| Compound | Space group | Case | Theory | Result |
|---|---|---|---|---|
| NbMoCr4 | F-43m | W substituting for Mo, 1 in 4 | GGA-PBEsol | mean density of states in a window of roughly ±0.4 eV centred on EF 1.278 states/eV per atom |
| Cu2 Sc3 Zn3 | P-62m, no. 189 | neutral V_Zn center, 24-atom supercell, referenced to the pure elements | r2SCAN+D3(BJ)-ATM | defect formation enthalpy ΔHf 1.57 eV |